Computed values

InAlP2 (P-4m2) with Ge on 6.25% of the In sites (6.8×10²⁰ cm⁻³), ordered alloy, periodic array of neutral dopants, at the undoped r2SCAN lattice, no spin-orbit coupling by TASK on r2SCAN geometries (remark: not checked against measurements) -> theoretical mean energy of the majority-spin Ge s level in the gap above the valence band edge 1.90 eV, theoretical onset of the majority-spin Ge s-derived gap state above the VBM 1.75 eV, theoretical E_top(Ge s, majority spin, in gap) − E_VBM 1.97 eV, filling fraction of the majority-spin Ge s state in the bandgap 99 %, Ge weight of the majority-spin Ge s gap level 29 %